DFT results

## lead tungstate [I4₁/amd]
GGA-PBEsol results
elastic stiffness coefficient c13: 50.70 GPa
elastic stiffness coefficient c33: 144.1 GPa
elastic stiffness coefficient c44: 14.88 GPa
ν_H: 0.385
polycrystalline P-wave velocity: 3.571 km/s
v_t (polycrystal): 1.546 km/s

## In₂AlGaS₄ [C2], C2 chemical order, 100% hetero-pairs
r2SCAN meta-GGA results
a-axis lattice constant: 9.923 Å
b-axis length: 8.266 Å
unit cell dimension c: 5.919 Å
ρ: 3.817 g/cm^3
average nearest-neighbor distance: 2.437 Å

## VPtSe2Te2 [Cm], spins parallel
TM results
N(E) within ~0.4 eV of E_F: 0.428 states/eV per atom
spin polarization around the Fermi energy: 35.88 %
largest local magnetic moment (spin contribution): 1.174 μB

## HfRu₆Sn [P4/mmm]
HSE06 hybrid DFT results
N(E) within ~0.2 eV of E_F: 0.778 states/eV per atom

## V6WSi [Pm-3]
HSE06 hybrid DFT results
atomic volume: 13 Å^3/atom

## xenon [P6₃/mmc]
DFT-LDA results
remark: without LO-TO splitting
top zone-centre optical mode: 52 1/cm

## CoCuAl [F-43m]
PBEsol+SOC results
theoretical bandgap: 0.0 eV

## HfSiC₂ [Pmc2₁]
r2SCAN50 results
theoretical bandgap: 3.3 eV

## Fe₂Pt₄SeS₃ [Cm]
PET-OMat-S (machine-learned potential) results
remark: without LO-TO splitting
top zone-centre optical mode: 386 1/cm

## carbon dioxide [P4₂/mnm], at 1 GPa
PBEsol+D3 results
effective mass of electrons: 0.78 m_e

## CaAg₂SnSe₄ [I-42m]
PET-OMAD-S (machine-learned potential) results
formation energy: -0.6 eV per atom

## Mn₅Fe₃ [Cmmm]
r2SCAN meta-GGA results
remark: doubtful
G_VRH: 55.88 GPa
Young's modulus E in the Hill approximation: 143.6 GPa
ν_H: 0.284
polycrystalline P-wave velocity: 5.316 km/s
v_t (polycrystal): 2.917 km/s
Debye characteristic temperature from elastic data: 401.9 K

## LaFe2Ge [P63/mmc]
MGGAC results
magnetic moment per atom: 1.1 μB/atom

## NbMn₄Co [F-43m]
rev-vdW-DF2 results
magnetic moment per atom: 0.0 μB/atom

## AgZnGa2 [Cmcm]
HSE06 hybrid DFT results
formation energy: 0.1 eV per atom

## Fe₄TiSnO₈ [I-4m2]
PBE+U results
formation energy: -2.1 eV per atom